1. W on Nb's site in amorphous Ni60Nb40, mean over sites: DFT-r2SCAN (remark: a learned potential made the glass) W Bader charge 0.02 e, volume of the Bader basin of W 17.7 Å3, magnetic moment of W 0.0 μ_B, nearest-neighbor distance of W 2.60 Å
2. MnP-type nickel monosilicide (space group Pnma, no. 62), V<sub>Si</sub>–B<sub>Si</sub> complex, lowest-energy structure on the migration pathway: RPBE (remark: a rival form or path lies close; not checked against measurements) V<sub>rel</sub> -10.4 Å3
3. a-HfO<sub>2</sub> slab with 6.7 surface OH per nm², reaction [C6H6N]* + MoCl5 → Cl* + [C6H6N]MoCl4 at a full inhibitor layer of aniline (bound by aniline + OH* → C6H6N* + H2O; 4.2 per nm²), 1.19 nm² supercell: HSE06-D3(BJ)//r2SCAN+rVV10 (remark: not checked against measurements; one patch of a glass that a learned potential made; the separated products may be too high) ΔE<sub>rxn</sub> (separated reactants → separated products) -1.04 eV
4. gaseous GaMe2(NHtBu), name: (tert-butylamido)dimethylgallium: ωB97M-V//ωB97X-D3(BJ) (remark: the ion is at best metastable) contribution of gallium 4p atomic orbitals to the molecular orbital holding the excess electron in the relaxed anion 42 %, contribution of gallium 4s atomic orbitals to the molecular orbital holding the excess electron in the relaxed anion 16 %, contribution of nitrogen 2p atomic orbitals to the molecular orbital holding the excess electron in the relaxed anion 8 %, contribution of carbon 2p atomic orbitals to the molecular orbital holding the excess electron in the relaxed anion 7 %, contribution of hydrogen 1s atomic orbitals to the molecular orbital holding the excess electron in the relaxed anion 7 %, contribution of carbon 2s atomic orbitals to the molecular orbital holding the excess electron in the relaxed anion 4 %
5. gaseous WO(NMe2)2, name: bis(dimethylamido)oxotungsten: binary-encounter-Bethe (BEB) theory on Hartree-Fock orbitals with an ωB97M-V threshold (remark: not checked against measurements; Hartree-Fock's electronic state may differ from DFT's) maximum total ionisation cross section by electron impact 21.5 Å², electron energy at the peak of the ionisation cross section 76 eV
6. pristine C54 TiSi<sub>2</sub>(001), Ta atom (in C8H24N4Ta; bonded to 4 N, and to 2 Si of the surface) of reacted Ta(NMe2)5 (split into C8H24N4Ta (on Si and Ti) and C2H6N (on Ti)), coverage = 0.64/nm2: RPBE ΔSCF on r2SCAN+rVV10 geometries (remark: its lab check passed, but had no case like this; the thin slab distorts; the surface is metastable, as it has a lower form; its calibration, in a metal, may not carry over; other products may be lower; less sure for a transition metal in a compound) tantalum 4f7/2 electron binding energy below the Fermi level after calibration against a single experimental peak 23.45 eV
7. Mg-doped anatase TiO<sub>2</sub> with 1 Mg on the Ti sublattice and 2 H at interstitial sites per 8 f.u., lowest-energy configuration found, zero stress, space group P1, axes of the ideal anatase cell with a ≤ b: DFT (LDA) (remark: the same calculation in r2SCAN+rVV10 missed its lab check) soft-mode frequency (E ∥ a) 132 cm⁻¹, b-axis soft-mode frequency 130 cm⁻¹, soft-mode frequency along the c axis 313 cm⁻¹, relative contribution of the soft mode to the lattice dielectric constant along a 0.15, relative contribution of the soft mode to the lattice dielectric constant along b 0.16, soft-mode dielectric strength normalised to the sum over all polar phonons (E ∥ c) 0.26
8. amorphous Al<sub>2</sub>O<sub>3</sub> surface with OH at an areal density of 7.2 nm⁻², C atom (bonded to 3 H and Ga; one of 3 alike) of intact adsorbed GaMe3, coverage = 0.90/nm2: HSE06 ΔSCF on r2SCAN+rVV10 geometries (remark: not checked against measurements; one small patch, and a learned potential made the glass; the surface is metastable, as it has a lower form; a bond of the surface opens) shift in carbon 1s binding energy from that of carbon bonded to 3 H and Ga in trimethylgallium vapour -1.41 eV
9. gaseous Nb(NEt2)2⁻, anion of: bis(diethylamido)niobium: ωB97M-V//ωB97X-D3(BJ) spin multiplicity of the lowest electronic state 3
10. an isolated pair of neutral Se and La atoms, lowest electronic state found, head-on collision, by centre-of-mass energy: scalar-relativistic Hartree-Fock (remark: not checked against measurements) r<sub>min</sub>(E = 1000 eV) 0.685 Å, r<sub>min</sub>(E = 3000 eV) 0.4817 Å
11. amorphous 3:1:2 indium-gallium-zinc oxide, O atom (bonded to 2 Ga and 2 Zn; 3.18 Å from the defect) at an O vacancy (charge +2; the missing O was bonded to 2 In and 1 Ga; nearest metals Ga at 2.4 Å, In at 2.6 Å, Ga at 3.2 Å, In at 3.3 Å and Zn at 3.4 Å): DFT-r2SCAN (remark: such values missed their lab check; a learned potential made the glass) ¹⁷O C_Q -2.87 MHz, quadrupole asymmetry parameter η 0.86
12. BaNiSn3 (space group I4mm), r2SCAN structure: r2SCAN + SOC + Boltzmann transport with a constant mean free path (remark: the same calculation in r2SCAN missed its lab check) ordinary Hall coefficient for B ∥ a and ω<sub>cτ</sub> ≪ 1 at 295 K (R<sub>H</sub> < 0 for electrons) 0.814 ×10⁻¹⁰ m³/C, low-field ordinary R<sub>H</sub> (295 K, H ∥ c) 2.33 ×10⁻¹⁰ m³/C, ordinary R<sub>H</sub> at 295 K (low-field limit, directional average, negative if electron-like) 1.32 ×10⁻¹⁰ m³/C
13. beta-trisilicon tetranitride (space group P6<sub>3</sub>/m, no. 176), C<sub>N</sub>, charge 0, spin 1/2, on the N site with 3 Si at a mean 1.73 Å, about C3h symmetry, nucleus: Si with 3 N at 1.73 to 1.74 Å and 1 C at 1.81 Å, 1.81 Å from the atom with the most spin, mean of 3 alike: DD-PBE0 on HSE06 geometries (remark: the isotropic part lacks core polarization) ²⁹Si a<sub>iso</sub> 37.3 MHz, anisotropic HF interaction constant b for ²⁹Si (defined by A∥ = a + 2b) -1.31 MHz
14. a-TiO<sub>2</sub> slab with 4.1 surface OH per nm², reaction O-[C3H9Si]* + Ti(NMe2)4 → O-Ti(NMe2)3* + [C3H9Si]NMe2 (Ti(NMe2)4 = tetrakis(dimethylamido)titanium) at a full inhibitor layer of (dimethylamino)trimethylsilane (bound by SiMe3(NMe2) + H* → SiC3H9* + C2H7N; 3.4 per nm²), 10 Pa gas pressure, 1.46 nm² cell: transition-state theory on optB88-vdW//r2SCAN+rVV10 (remark: not checked against measurements; an unconfirmed saddle; one patch of a glass that a learned potential made; with estimated vibrations) k<sub>B</sub> T² d ln k/dT for the reaction from the adsorbed state at 250 °C 2.37 eV, decadic logarithm of the rate coefficient in s⁻¹ for reaction out of the adsorbed state at 250 °C -15.2, log k<sub>b</sub> (base 10, backward reaction, s⁻¹) at 250 °C 1.0, log10 of the reaction probability at 250 °C -26.5
15. the gas-phase dissociative ionization e⁻ + SiF4(py) → SiF4⁺ + pyridine + 2 e⁻, py: pyridine: ωB97M-V//ωB97X-D3(BJ) (remark: not checked against measurements) minimum energy thermochemically required for the reaction at 0 K 15.52 eV
16. borophosphosilicate glass (Si<sub>28</sub>B<sub>6</sub>P<sub>4</sub>O<sub>75</sub>, B:P:Si = 3:2:14), reaction P=O + H2O → P(OH)-OH of one molecule with one P=O bond, at one 1.46 Å bond picked for a low product, with the attacked P bonded to 4 O, and the double bond's O to 1 P: PBE0-D3(BJ) on r2SCAN+rVV10 geometries (remark: not checked against measurements; the glass is a bond-switching model; other bonds change too) energy of the unreacted molecule adjacent to the bond vs. the isolated molecule and guest-free glass -1.00 eV
17. 12.5 cat.% La + 6.25 cat.% Si co-doped tetragonal ZrO<sub>2</sub> (P42/nmc) with compensating O vacancies on 3.12% of O sites, σ = 0, single SQS configuration, Zr<sub>26</sub>La<sub>4</sub>Si<sub>2</sub>O<sub>62</sub>: DFT-PBEsol (remark: not checked against measurements; the tetragonal cell is distorted, and is tetragonal only on average) shortest axis of the pseudocubic unit cell 5.139 Å, pseudocubic lattice parameter b<sub>pc</sub>, with a<sub>pc</sub> ≤ b<sub>pc</sub> ≤ c<sub>pc</sub> 5.182 Å, longest pseudocubic lattice parameter 5.193 Å
18. gaseous BCl2(OEt)⁻, doublet, anion of: dichloro(ethoxy)borane: ωB97X-D3(BJ) (remark: the ion is at best metastable) zero point energy (ZPE) 2.065 eV
19. Zn–Tc pair (neutral atoms, isolated), lowest-lying state found, central collision (b = 0), energy in the centre-of-mass frame: scalar-relativistic LDA (remark: not checked against measurements) r<sub>min</sub>(E = 1 eV) 1.890 Å, r<sub>min</sub>(E = 3 eV) 1.763 Å, r<sub>min</sub>(E = 10 eV) 1.558 Å, r<sub>min</sub>(E = 30 eV) 1.324 Å, r<sub>min</sub>(E = 100 eV) 1.057 Å, r<sub>min</sub>(E = 300 eV) 0.824 Å
20. the gas-phase dissociative electron attachment e⁻ + Si(SH)2 → Si(SH) + SH⁻: PBE0-D3(BJ)//ωB97X-D3(BJ) (remark: not checked against measurements) minimum energy thermochemically required for the reaction at 0 K 1.34 eV
21. TiN(111), with a full layer of O in the places of the next N, after adsorbing 19.4 Cl per nm², 0.93 nm² surface cell: r2SCAN+rVV10 (remark: a rebuilt layer, which a real surface needn't reach) mean net atomic charge (Bader) of added Cl with 1 Ti neighbours -0.50 e, average Cl–Ti distance for added Cl with 1 bonded Ti neighbours 2.171 Å
22. ZrO2 (space group P42/nmc), interstitial Fe: r2SCAN with HSE06 band edges (remark: a lower state may be missing; less sure for a partly filled d or f shell; the host's gap may be too narrow) (+/0) defect level above the top of the valence band 4.83 eV, (+/0) defect level below the bottom of the conduction band 0.88 eV
23. HfO<sub>2</sub>/SiO<sub>2</sub>/Si(001), Si atom (bonded to 3 O at 1.63 to 1.66 Å and 1 Si at 2.39 Å; 1.3 Å from the defect's centre; 2.5 Å into the amorphous SiO2 from the Si/SiO2 interface at the channel's lower face) at an O vacancy (charge 0; 2.2 Å into the amorphous SiO2 from the Si/SiO2 interface at the channel's lower face) in a stack: PBEsol ΔSCF on HSE06 geometries (remark: atoms' shifts narrowly missed their lab check; one small model of the interface; the frozen core made Si's shifts 12% too large in test molecules; includes this model's interface dipole) Si 2p core-level binding-energy shift ΔE<sub>B</sub> from the average peak position inside the pristine silicon 1.94 eV, Si 2p binding energy shift due to initial-state effects, relative to the line averaged over the silicon interior before the defect is introduced 0.54 eV, ΔBE(Si 2p), final-state term, w.r.t. mean line inside defect-free Si 1.40 eV
24. amorphous SiBCN with 8 at.% H (Si<sub>28</sub>B<sub>24</sub>N<sub>54</sub>C<sub>8</sub>H<sub>10</sub> model), one H2O molecule, bottleneck ring of one model cell (4 Si, 5 B, 9 N), center-to-nearest-atom distance 1.78 Å in the undisturbed glass, minimum contact distance 1.86 Å (O···H): PBE0-D3(BJ) on r2SCAN+rVV10 geometries (remark: not checked against measurements; the glass is a bond-switching model; for the intact gas, which may also react with the glass; a lower path may be missing) energy barrier for permeation from the gas phase to the highest saddle point on the most favourable path through the glass -0.13 eV, diffusion activation energy E<sub>D</sub> (maximum along the most favourable pathway through the glass, measured from the most stable site) 0.70 eV